Within DFT-PBEsol, a Sb-on-Al substitution in khatyrkite (CuAl2) (3.12% Sb substitution) is found to have a density of states N(E) averaged over approximately E_F ± 0.4 eV of 0.313 states/eV per atom.

Within DFT-PBEsol, CuGeAsSe in R3m, no. 160 (remark: without LO-TO splitting) is found to have a highest phonon wavenumber at q = 0 (without LO–TO splitting) of 279 cm⁻¹.

A Mo-on-Nb substitution (14-fold site) in FeNb4Ta3 in P4/mmm, no. 123 (on 1 of 16 sublattice sites) was studied in MACE-MPA-0 (machine-learned potential), where its substitution energy equals 0.28 eV.

Within PET-OMat-S+D3(BJ) (machine-learned potential), a neutral As vacancy in As in P-3m1, no. 164 (36-atom supercell, referenced to the pure elements) (remark: doubtful: it relaxed to a cell whose proportions differ from the given one's by over 8%) is found to have a defect formation enthalpy ΔH_f of 1.92 eV.

The (11-20) surface of MgPb3S2Se2 in R3m (6.2 Å film) was studied in HISS+SOC, where its calculated E_gap equals 0.96 eV.

CuCaSb (11-20) in P6_3/mmc, no. 194 (slab thickness = 6.6 Å) was studied in GAM, where its valence band maximum below the vacuum level equals 4.08 eV.

GaBSi4P2 in I-4 was studied in hybrid DFT (HSE06), where its polycrystalline shear modulus in the Voigt-Reuss-Hill approximation equals 79.88 GPa, its isotropic Young's modulus in the Voigt–Reuss–Hill (VRH) scheme equals 191.1 GPa, its mixing energy relative to BSi2P and GaSi2P in the I-42d structure equals 65.94 meV atom⁻¹, its Poisson's ratio (Voigt–Reuss–Hill average) equals 0.196, its Vickers hardness (empirical model) equals 12.06 GPa and its v_L (polycrystal) equals 8.343 km s⁻¹.

Al3MnY3Ge2 in P-62m, no. 189 was studied in DFT (r2SCAN) (remark: doubtful), where its atomic volume equals 19.7 Å^3/atom.

Within DFT (r2SCAN), FeNb4Ta in C2/m, no. 12 is found to have a bulk elastic modulus of 171 GPa.

CuNi3Pt2 in P4/mmm, no. 123 was studied in DFT (r2SCAN) (remark: doubtful), where its bulk elastic modulus equals 214 GPa.

Within rev-vdW-DF2, Nb2GeO6 in Cc, no. 9 (remark: doubtful: it includes the strain energy of another functional's geometry) is found to have an enthalpy of formation of -2.55 eV atom⁻¹.

The (10-10) surface of Ru2IrO6 in P-3m1 (11.9 Å film) was studied in DFT-PBEsol, where its work function equals 5.58 eV.

Sc4Ta2BC3 in P1 was studied in hybrid DFT (HSE06), where its atomic volume equals 14.9 Å^3/atom.

Neutral interstitial Cd in Zn4Cd2SeTe5 in P3m1, no. 156 (36-atom supercell) was studied in DFT-PBEsol, where its calculated ε(lowest unoccupied) − ε(highest occupied) equals 0.000 eV.

MoVC in P3m1, no. 156 was studied in hybrid DFT (HSE06), where its density of states N(E) averaged over approximately E_F ± 0.4 eV equals 0.372 states/eV per atom, its polycrystalline shear modulus in the Voigt-Reuss-Hill approximation equals 167.3 GPa, its isotropic Young's modulus in the Voigt–Reuss–Hill (VRH) scheme equals 418.3 GPa, its C11 equals 554.8 GPa, its C12 equals 131.8 GPa and its C13 equals 157.1 GPa.

HgKSe (0 0 1) in C2/m, no. 12 (slab thickness = 7.2 Å) was studied in rSCAN, where its valence band maximum below the vacuum level equals 3.54 eV.

The neutral Nb vacancy in Ir9RuNb2 in P4/mmm, no. 123 (48-atom supercell, referenced to the pure elements) was studied in DFT-PBEsol (remark: doubtful), where its defect formation enthalpy ΔH_f equals 3.95 eV.

A neutral Si antisite on the Ge site (next to 2 Si and 2 Sn) in SnGe2Si7 in Imm2, no. 44 (50-atom supercell, referenced to the pure elements) was studied in PET-OMAD-S (machine-learned potential), where its defect formation enthalpy ΔH_f equals 0.06 eV.

Within DFT (LDA), the (100) surface of Cs2GeF2Cl4 in I4/mmm (10.5 Å film) (remark: doubtful: it includes the strain energy of another functional's geometry) is found to have a γ_surf of 0.16 J/m^2.

Within DFT-PBEsol, the (100) surface of In2GaAsSb2 in I-4m2 (8.8 Å film) is found to have an E_vac − E_CBM of 4.03 eV.

A (110) film of Na2KSb (t ≈ 8 Å, outermost Na atoms replaced with Li) was studied in DFT-PBEsol, where its E_vac − E_CBM equals 3.06 eV.

Within r2SCAN+rVV10, W3NbS4Te4 in Pm, no. 6 is found to have a lattice parameter along the a axis of 5.864 Å, a b of 3.393 Å and a c-axis length of 13.55 Å.

Within hybrid DFT (HSE06), the (11-20) surface of K2Hg2AsSb in P3m1 (9.3 Å film) is found to have a calculated E_gap of 1.46 eV.

PdRhSc2 (1 1 0) in P4/mmm, no. 123 (slab thickness = 6.8 Å) was studied in hybrid DFT (HSE06), where its calculated E_gap equals 0.00 eV.